{"formula": "surface step Rh(CF3C(O)CC(CF3)O)(CO)2* → Rh(CO)2* + CF3C(O)CC(CF3)O* on the Rh(211) surface", "xc": "RPBE//rev-vdW-DF2", "remark": "the barrier may be too low, as DFT didn't follow the whole path", "activation barrier from the adsorbed reactant [eV]": 1.07}